{"formula": "SrZnOTe", "sg": "Cmcm", "xc": "r²SCAN", "compression modulus [GPa]": 48}